We ran DFT-PBEsol on Pb$_4$Au (Ccce) (under +1.5% shear between [100] and [001]) and found that its density of states within about 0.2 eV of the Fermi energy is 0.500 states/eV per atom and its shear stress σ$_s$ is 0.209 GPa.
We ran rev-vdW-DF2 on SiSI2 (C2/m) (remark: doubtful) and found that its mean atomic volume is 32.0 A^3/atom.
When CoPtSi2 (Pmm2) is calculated with PET-OMat-S (machine-learned potential), the G$_{Hill}$ is 66.49 GPa, the polycrystalline Young's modulus (Hill) is 178.7 GPa and the Poisson's ratio (Hill) is 0.344.
When Mo$_3$W$_2$Nb (C2/m) (ε$_{biax}$ = -1.6% in the (010) plane) is calculated with DFT-r2SCAN, the density of states within about 0.2 eV of the Fermi energy is 0.436 states/eV per atom, the E$_{strained}$ − E$_{unstrained}$ is 12.74 meV per atom and the half-trace of the in-plane stress tensor (compression negative) is -8.093 GPa.